Simulation summary

Crystal  Space group  Functional  Result
Ag2FeGaO4  P-3m1, No. 164  r2SCAN+U  rms vibrational amplitude of silver along a single axis at T = 0 K 0.040 Å; rms vibrational amplitude of iron along a single axis at T = 0 K 0.040 Å; rms vibrational amplitude of gallium along a single axis at T = 0 K 0.036 Å; rms vibrational amplitude of oxygen along a single axis at T = 0 K 0.052 Å
PtSnS4  P2/m, No. 10  r2SCAN+rVV10  rms vibrational amplitude of platinum along a single axis at T = 0 K 0.029 Å; rms vibrational amplitude of tin along a single axis at T = 0 K 0.037 Å; rms vibrational amplitude of sulfur along a single axis at T = 0 K 0.048 Å
K3Cr11S18  C2/m  r²SCAN  rms vibrational amplitude of potassium along a single axis at T = 0 K 0.069 Å; rms vibrational amplitude of chromium along a single axis at T = 0 K 0.042 Å; rms vibrational amplitude of sulfur along a single axis at T = 0 K 0.048 Å
Cu4TiSe4  I-42m, No. 121  r²SCAN  rms vibrational amplitude of copper along a single axis at T = 0 K 0.051 Å; rms vibrational amplitude of titanium along a single axis at T = 0 K 0.040 Å; rms vibrational amplitude of selenium along a single axis at T = 0 K 0.042 Å
LiMnFeO4  Imma, No. 74  r2SCAN+U  rms vibrational amplitude of lithium along a single axis at T = 0 K 0.081 Å; rms vibrational amplitude of manganese along a single axis at T = 0 K 0.035 Å; rms vibrational amplitude of iron along a single axis at T = 0 K 0.040 Å; rms vibrational amplitude of oxygen along a single axis at T = 0 K 0.051 Å
Ba3SrZn2W2O12  R3m, No. 160  r²SCAN  rms vibrational amplitude of barium along a single axis at T = 0 K 0.035 Å; rms vibrational amplitude of strontium along a single axis at T = 0 K 0.048 Å; rms vibrational amplitude of zinc along a single axis at T = 0 K 0.042 Å; rms vibrational amplitude of tungsten along a single axis at T = 0 K 0.026 Å; rms vibrational amplitude of oxygen along a single axis at T = 0 K 0.060 Å
InVF3  Pm-3m  r2SCAN+U  rms vibrational amplitude of indium along a single axis at T = 0 K 0.060 Å; rms vibrational amplitude of vanadium along a single axis at T = 0 K 0.041 Å; rms vibrational amplitude of fluorine along a single axis at T = 0 K 0.078 Å
Ca3Pd  Pnma, No. 62  r²SCAN  rms vibrational amplitude of calcium along a single axis at T = 0 K 0.060 Å; rms vibrational amplitude of palladium along a single axis at T = 0 K 0.052 Å
Ba5PtSe4  I4/mmm, No. 139  r2SCAN+rVV10  rms vibrational amplitude of barium along a single axis at T = 0 K 0.040 Å; rms vibrational amplitude of platinum along a single axis at T = 0 K 0.042 Å; rms vibrational amplitude of selenium along a single axis at T = 0 K 0.046 Å
YZnPO  R-3m, No. 166  r²SCAN  rms vibrational amplitude of yttrium along a single axis at T = 0 K 0.036 Å; rms vibrational amplitude of zinc along a single axis at T = 0 K 0.046 Å; rms vibrational amplitude of phosphorus along a single axis at T = 0 K 0.047 Å; rms vibrational amplitude of oxygen along a single axis at T = 0 K 0.056 Å
Sm3NiAlS7  P6_3, No. 173  r²SCAN  rms vibrational amplitude of samarium along a single axis at T = 0 K 0.036 Å; rms vibrational amplitude of nickel along a single axis at T = 0 K 0.047 Å; rms vibrational amplitude of aluminum along a single axis at T = 0 K 0.050 Å; rms vibrational amplitude of sulfur along a single axis at T = 0 K 0.051 Å
InOBr  Pmmn, No. 59  r2SCAN+rVV10  rms vibrational amplitude of indium along a single axis at T = 0 K 0.035 Å; rms vibrational amplitude of oxygen along a single axis at T = 0 K 0.055 Å; rms vibrational amplitude of bromine along a single axis at T = 0 K 0.052 Å
KBeF3  P2_12_12_1, No. 19  r²SCAN  rms vibrational amplitude of potassium along a single axis at T = 0 K 0.065 Å; rms vibrational amplitude of beryllium along a single axis at T = 0 K 0.066 Å; rms vibrational amplitude of fluorine along a single axis at T = 0 K 0.073 Å
Ir2O2F3  C2/c  r²SCAN  rms vibrational amplitude of iridium along a single axis at T = 0 K 0.025 Å; rms vibrational amplitude of oxygen along a single axis at T = 0 K 0.051 Å; rms vibrational amplitude of fluorine along a single axis at T = 0 K 0.056 Å
CaYAgSe3  P2_1/m, No. 11  r2SCAN+rVV10  rms vibrational amplitude of silver along a single axis at T = 0 K 0.047 Å; rms vibrational amplitude of calcium along a single axis at T = 0 K 0.058 Å; rms vibrational amplitude of yttrium along a single axis at T = 0 K 0.040 Å; rms vibrational amplitude of selenium along a single axis at T = 0 K 0.043 Å
CaO2  Immm  r²SCAN  rms vibrational amplitude of calcium along a single axis at T = 0 K 0.047 Å; rms vibrational amplitude of oxygen along a single axis at T = 0 K 0.062 Å
Ca5Si2N6  C2/c, No. 15  r²SCAN  rms vibrational amplitude of calcium along a single axis at T = 0 K 0.050 Å; rms vibrational amplitude of silicon along a single axis at T = 0 K 0.041 Å; rms vibrational amplitude of nitrogen along a single axis at T = 0 K 0.057 Å
Mo3S4  P-1, No. 2  r²SCAN  rms vibrational amplitude of molybdenum along a single axis at T = 0 K 0.032 Å; rms vibrational amplitude of sulfur along a single axis at T = 0 K 0.044 Å
Y3Mg7Ru  P6_3/mmc, No. 194  r²SCAN  rms vibrational amplitude of yttrium along a single axis at T = 0 K 0.043 Å; rms vibrational amplitude of magnesium along a single axis at T = 0 K 0.067 Å; rms vibrational amplitude of ruthenium along a single axis at T = 0 K 0.039 Å
NaOsO3  Pnma, No. 62  r²SCAN  rms vibrational amplitude of sodium along a single axis at T = 0 K 0.062 Å; rms vibrational amplitude of osmium along a single axis at T = 0 K 0.024 Å; rms vibrational amplitude of oxygen along a single axis at T = 0 K 0.055 Å
LiMnFeF6  P321, No. 150  r2SCAN+U  rms vibrational amplitude of lithium along a single axis at T = 0 K 0.093 Å; rms vibrational amplitude of manganese along a single axis at T = 0 K 0.045 Å; rms vibrational amplitude of iron along a single axis at T = 0 K 0.042 Å; rms vibrational amplitude of fluorine along a single axis at T = 0 K 0.064 Å
KFe2Se3  Cmcm, No. 63  r²SCAN  rms vibrational amplitude of potassium along a single axis at T = 0 K 0.082 Å; rms vibrational amplitude of iron along a single axis at T = 0 K 0.048 Å; rms vibrational amplitude of selenium along a single axis at T = 0 K 0.051 Å
Sr2Zn(OH)6  P2_1/c, No. 14  r²SCAN  rms vibrational amplitude of strontium along a single axis at T = 0 K 0.043 Å; rms vibrational amplitude of zinc along a single axis at T = 0 K 0.050 Å; rms vibrational amplitude of oxygen along a single axis at T = 0 K 0.067 Å; rms vibrational amplitude of hydrogen along a single axis at T = 0 K 0.136 Å
L21 MgNi2Sn  -  r²SCAN  rms vibrational amplitude of magnesium along a single axis at T = 0 K 0.053 Å; rms vibrational amplitude of nickel along a single axis at T = 0 K 0.049 Å; rms vibrational amplitude of tin along a single axis at T = 0 K 0.035 Å